{"compound": "(101)-oriented α-cristobalite SiO2 with 4.9 single surface silanol groups per square nanometer", "system": "etch step (*O)3SiF + NH3(g) → (*O)2SiF(NH2) + *OH (NH3 breaking the Si-O back bond), 1.63 nm² surface cell", "method": "transition-state theory on rev-vdW-DF2//r2SCAN+rVV10", "remark": "r2SCAN+rVV10 missed its lab check on barriers; a higher saddle may lie on the way", "log10 of the elementary-step rate per free surface site in s⁻¹ from the gas at p = 1 Torr and T = 250 °C": -7.1, "log10 of the elementary-step rate per free surface site in s⁻¹ from the gas at p = 1 Torr and T = 600 °C": -3.4, "log10 of the rate constant in s⁻¹ for reaction from the adsorbed state at 25 °C": -15.9, "log10 of the rate constant in s⁻¹ for reaction from the adsorbed state at 250 °C": -4.0, "log10 of the rate constant in s⁻¹ for reaction from the adsorbed state at 600 °C": 2.3}
{"compound": "fluorine-passivated Si0.5Ge0.5(100)-2×1 surface with a single F bonded to every dimer atom", "system": "etch step (*GeF)(*Si)2SiF + HF(g) → (*Si)2SiF2 + *GeHF (HF breaking the Si-Ge dimer bond), reacting Si initially bonded to F (1.60 Å), Si (2.35 Å), Si (2.36 Å) and Ge (2.47 Å), breaking the 2.47 Å bond, cell area 1.22 nm²", "method": "transition-state theory on r2SCAN+rVV10", "remark": "this method missed its lab check on barriers; one random arrangement of the alloy", "log10 of the elementary-step rate per free surface site in s⁻¹ from the gas at p = 1 Torr and T = 25 °C": -10.5, "log10 of the elementary-step rate per free surface site in s⁻¹ from the gas at p = 1 Torr and T = 250 °C": -4.7, "log10 of the elementary-step rate per free surface site in s⁻¹ from the gas at p = 1 Torr and T = 600 °C": -1.6, "log10 of the rate constant in s⁻¹ for reaction from the adsorbed state at 25 °C": -8.3, "log10 of the rate constant in s⁻¹ for reaction from the adsorbed state at 250 °C": 0.8, "log10 of the rate constant in s⁻¹ for reaction from the adsorbed state at 600 °C": 5.6}
{"compound": "H/Si(110)", "system": "reaction Si3H8(g) + H* → Si2H5* + SiH4(g) (exchange with a surface group; the molecule's Si atom gives one of its own H atoms to the leaving group, and takes the surface's) at a surface Si atom, 1.25 nm² surface cell", "method": "transition-state theory on HSE06-D3(BJ)//r2SCAN+rVV10", "remark": "not checked against measurements", "common logarithm of the barrier-crossing frequency per free site, in s⁻¹, from the gas at 1 Torr and 400 °C": -8.4, "common logarithm of the barrier-crossing frequency per free site, in s⁻¹, from the gas at 1 Torr and 600 °C": -6.1, "common logarithm of the barrier-crossing frequency per free site, in s⁻¹, from the gas at 1 Torr and 800 °C": -4.6, "common logarithm of the barrier-crossing frequency per free site, in s⁻¹, from the gas at 1 Torr and 1000 °C": -3.5, "log10 of the rate constant in s⁻¹ from the adsorbed state at 400 °C": -0.4, "log10 of the rate constant in s⁻¹ from the adsorbed state at 600 °C": 2.5}
{"compound": "(111)-oriented germanium in which every top surface atom carries one F atom", "system": "etch step (*Ge)3GeF + HF(g) → (*Ge)2GeF2 + *GeH (HF breaking the Ge-Ge back bond), 1.25 nm² surface cell", "method": "transition-state theory on HSE06-D3(BJ)//r2SCAN+rVV10", "remark": "r2SCAN+rVV10 missed its lab check on barriers; a structure isn't fully relaxed", "log10 of the elementary-step rate per free surface site in s⁻¹ from the gas at p = 1 Torr and T = 25 °C": -26.3, "log10 of the elementary-step rate per free surface site in s⁻¹ from the gas at p = 1 Torr and T = 250 °C": -13.9, "log10 of the elementary-step rate per free surface site in s⁻¹ from the gas at p = 1 Torr and T = 600 °C": -7.2}
{"compound": "4H-SiC(0001) with all other sites capped by H", "system": "reaction SiCl2(g) + CH3* → CH2(SiHCl2)* (insertion in a surface bond) at a surface Si atom, neighbouring Si atom carrying H, lateral cell area 0.98 nm²", "method": "transition-state theory on HSE06-D3(BJ)//r2SCAN+rVV10", "remark": "not checked against measurements", "common logarithm of the barrier-crossing frequency per free site, in s⁻¹, from the gas at 1 Torr and 1100 °C": -3.9, "common logarithm of the barrier-crossing frequency per free site, in s⁻¹, from the gas at 1 Torr and 1350 °C": -2.9, "common logarithm of the barrier-crossing frequency per free site, in s⁻¹, from the gas at 1 Torr and 1600 °C": -2.2, "log10 of the rate constant in s⁻¹ from the adsorbed state at 1100 °C": 4.6, "log10 of the rate constant in s⁻¹ from the adsorbed state at 1350 °C": 5.8, "log10 of the rate constant in s⁻¹ from the adsorbed state at 1600 °C": 6.7}
{"compound": "beta-Si3N4 (0001) surface, 6.0 NH2/nm² + 6.0 NH/nm²", "system": "reaction N-SiH2(NHtBu)* + NH3 → N-SiH2(NH2)* + tBuNH2 (co-reactant's ligand exchange; following N-H* + SiH2(NHtBu)2 → N-SiH2(NHtBu)* + tBuNH2; the grafted Si is bonded to one NH of the surface), 1.50 nm² surface cell", "method": "transition-state theory on RPBE//r2SCAN+rVV10", "remark": "r2SCAN+rVV10 missed its lab check on barriers", "common logarithm of the barrier-crossing frequency per free site, in s⁻¹, from the gas at 1 Torr and 100 °C": -18.1, "common logarithm of the barrier-crossing frequency per free site, in s⁻¹, from the gas at 1 Torr and 200 °C": -13.9, "common logarithm of the barrier-crossing frequency per free site, in s⁻¹, from the gas at 1 Torr and 300 °C": -11.2, "common logarithm of the barrier-crossing frequency per free site, in s⁻¹, from the gas at 1 Torr and 400 °C": -9.3}